Simulation summary

[one-shot HSE06 on r²SCAN+rVV10 orbitals and geometries] unsupported 8-cation-layer Hf0.5Zr0.5O2 (100) slab cleaved from the tetragonal P42/nmc phase, indexed using lattice parameters 3.6, 3.6 and 5.2 Å, alternating planes of hafnium and zirconium, uptake of 3 NH3 per 37 Å² cell on each face (remark: not checked against measurements; some molecules are loosely bound and turn easily; sensitive to the arrangement of H; the k-mesh can miss a band edge): mean electron affinity χ of the two faces, referenced to the bulk conduction band minimum = 0.20 eV